Calculated properties

Task: estimate the rVV10 result for HfPt2Se3Te3 in P3m1.
Answer: volume 25.6 Å³/atom

Task: estimate the DFT-r2SCAN result for Sn3PbO8 in Immm.
Answer: volume 12.6 Å³/atom